When the band of the skeletal bend at N bonded to two C, Hf and Si (mixed with the skeletal bend at Si bonded to N and three Si; Hf-N stretch of N bonded to two C, Hf and Si; one mode per cell) at the reacting site after the step HfCp(NMe2)3 → Hf(C5H5)(NMe2)2* + NMe2* on bare Si(100), with buckled dimers (p(2×2)) (1.2 nm² cell) is calculated with rev-vdW-DF2 (remark: not checked against measurements; the product may have lower forms), the infrared intensity I_⊥ (per cell, field perpendicular to the surface plane) is 0.3 km/mol.

We ran DFT (PBEsol) on the band of the O-H stretch of OH bonded to Si (the lower in wavenumber of 2 such; one mode per cell) at the reacting site after the step Y-O-H* + HfCl4 → Y-O-HfCl3* + HCl (earlier: YCp3 binds at O-H and loses Cp as CpH, then H2O replaces the grafted group's Cp with OH, releasing CpH (twice)) on (101)-oriented alpha-cristobalite SiO2 with 4.9 Q3 Si-OH surface sites per nm² (1.6 nm² cell) (remark: not checked against measurements; another conformer than in r2SCAN+rVV10; one OH had gained or lost an atom beforehand, which the equation doesn't show; the product may have lower forms) and found that its infrared intensity I_⊥ (per cell, field perpendicular to the surface plane) is 4.2 km/mol.

We ran DFT (PBEsol) on the band of the skeletal bend at C bonded to three C and Ru (the higher in wavenumber of 2 such; one mode per cell) at the reacting site after the step N-H* + Ru(EtCp)(dmpd) → N-Ru(EtCp)* + Hdmpd (dmpd = 2,4-dimethylpentadienyl) on (0001)-oriented β-Si3N4 with 6.0 NH2 and 6.0 NH surface species per nm² (1.5 nm² cell) (remark: not checked against measurements; the product may have lower forms; rough, from few k-points) and found that its in-plane infrared intensity I_x + I_y per cell is 19 km/mol.

We ran DFT (PBEsol) on the band of the bend of OH bonded to Ga and In (the highest in wavenumber of 4 such; one mode per cell) at the reacting site before the step O-H* + MoO2Cl2 → O-MoO2Cl* + HCl on amorphous InGaZnO4 surface with 6.9 OH groups per nm² (1.2 nm² cell) (remark: not checked against measurements; one small patch, and a learned potential made the glass) and found that its infrared intensity I_⊥ (per cell, field perpendicular to the surface plane) is 5.7 km/mol.